Hg1 P2 in No. 8, (11-20) face, 6.7 Å slab by r²SCAN → surface energy per unit area 0.41 J/m²
YCuSi3 in P2/m, (110) surface, 8.4 Å film by PET-MAD-S 1.6 (machine-learned potential) → surface energy per unit area 1.10 J/m²
In6 La5 Y1 in No. 71, (010) face, 7.7 Å slab by WC (remark: doubtful: it includes the strain energy of another functional's geometry) → surface energy per unit area 1.16 J/m²
Co1 Ge1 in No. 62, (100) face, 5.4 Å slab by SevenNet-l3i5 (machine-learned potential) → surface energy per unit area 1.83 J/m²
Ag2 Sc1 Y3 in No. 123, (101) face, 6.8 Å slab by HSE06 (remark: doubtful: it includes the strain energy of another functional's geometry) → surface energy per unit area 1.06 J/m²
Ca1 Ga4 Ir1 in No. 51, (001) face, 6.9 Å slab by r²SCAN → surface energy per unit area 1.09 J/m²
As2 In3 Sb1 in No. 36, (110) face, 13.0 Å slab by HISS (remark: doubtful: it includes the strain energy of another functional's geometry) → surface energy per unit area 0.47 J/m²
Ga3 Ni1 Sn2 Y3 in No. 189, (10-10) face, 12.4 Å slab by HSE06 (remark: doubtful: it includes the strain energy of another functional's geometry) → surface energy per unit area 0.85 J/m²
SrCaAg2As2 in P-3m1, (11-20) surface, 8.9 Å film by r²SCAN → surface energy per unit area 0.80 J/m²
Al1 Pd2 in No. 62, (001) face, 11.7 Å slab by HSE03 (remark: doubtful: it includes the strain energy of another functional's geometry) → surface energy per unit area 1.71 J/m²
Na4 O5 U1 in No. 87, (001) face, 4.6 Å slab by N12 → surface energy per unit area 0.46 J/m²
Pd3 V1 in No. 221, (111) face, 4.4 Å slab by r2SCAN+SOC → surface energy per unit area 1.57 J/m²